First-principles data

antifluorite lithium oxide, Cd_{Li} defect, 3.85% Cd doping by HSE06 => net spin moment of the cell 1 μB, largest spin moment on one atom 0.147 μB
Ti2V2CN3 (R-3m, #166) by PBEsol => formation energy -1.31 eV/atom
Ba3Mo2O9 (R-3c, #167) by HSE06 => volume 14.8 Å³/atom
Hf2ZrS2Se4 (P-3m1, #164) by LDA => computed widest gap near the Fermi level 0.205 eV, computed gap between filled and empty levels 0.205 eV
Cr3W2 (C2/m, #12) by HSE06 (remark: doubtful: it includes the strain energy of another functional's geometry) => formation energy 0.71 eV/atom
Ni4Cu3Al (Pmm2, #25), neutral Ni_{Cu} defect (site 2 of 3), 32-atom supercell, referenced to the pure elements by r2SCAN+rVV10 => formation energy -0.24 eV
Pt3TeS4Se, neutral V_{S} defect (site 2 of 2) in a sheet, 36-atom supercell, referenced to the pure elements by r2SCAN+rVV10 => formation energy 2.07 eV
GdAl2Si2 (P-3m1), (11-20) surface, 4.2 Å film by HSE06 => work function 3.87 eV
Tc2P3, (100)-oriented slab, slab thickness of about 10 Å by PBEsol => work function 5.11 eV
TiSSe (Cmc21) by r2SCAN+D3(BJ) => density of states within about 0.4 eV of the Fermi level 0.289 states/eV per atom
KZnP (P-6m2, #187), (11-20) facet, 6.0 Å slab by PET-OMat-S (machine-learned potential) => surface energy 0.48 J/m2
YRuZn2 (I4/mmm, #139) by r2SCAN => density of states within about 0.4 eV of the Fermi level 0.353 states/eV per atom
ordered Mg0.8Zn0.2S0.2Te0.6Se0.2 (P1, #1) by LDA (remark: doubtful: it includes the strain energy of another functional's geometry) => formation energy -0.90 eV/atom
aluminium phosphate (Cmcm, #63), neutral V_{Al} defect, 48-atom supercell, referenced to the pure elements by r2SCAN => formation energy 12.75 eV
LiNbO3-type ZnTiO3 (R3c), Re substituting for Zn, 1 in 8 by r2SCAN => substitution energy 3.20 eV
Cs2RbGaF6 (Fm-3m, #225), (110) facet, 9.7 Å slab by r2SCAN => electron affinity 1.34 eV
SrPtSb (P-6m2, #187), (11-20) facet, 4.5 Å slab by r2SCAN+SOC (remark: doubtful) => density of states within about 0.2 eV of the Fermi level 0.710 states/eV per atom
K2NaBi (P63/mmc), neutral Bi vacancy, 32-atom cell, from the pure elements by WC (remark: doubtful: it includes the strain energy of another functional's geometry) => formation energy 2.55 eV
Ti4Co3 (P6_3/m, #176), (0001) facet, 8.4 Å slab by vdW-DF-cx => computed band gap 0.00 eV
Zn2CdTe3 (Cmc2_1, #36), neutral H_{i} defect, 36 atoms/cell by r2SCAN => largest shift of a host atom 0.615 Å
Ca5Pd2Ge (Fmmm, #69), Cu_{Pd} defect, 1 of 8 replaced by HSE06 => density of states within about 0.4 eV of the Fermi level 0.447 states/eV per atom
CsNaPtAs2 (Cmcm, #63), (100) facet, 10.2 Å slab by HSE06 => surface energy 0.31 J/m2
Nb3V3CoRh (R3, #146) by r2SCAN => density of states within about 0.4 eV of the Fermi level 0.970 states/eV per atom, shear modulus (Hill average) 94.59 GPa, Young's modulus (Hill average) 247.2 GPa, energy of mixing from Nb6CoRh and V6CoRh in the Pm-3 structure 44.70 meV/atom, Poisson's ratio (Hill average) 0.307, longitudinal speed of sound in a polycrystal 6.382 km/s
MgFeBi2O6 (R3, #146), Sc_{Mg} defect, 1 of 4 replaced by r2SCAN => lattice constant a 5.595 Å, lattice constant c 13.84 Å, mean distance from the doped site to its 6 nearest neighbours 2.084 Å, change in volume per atom 1.972 %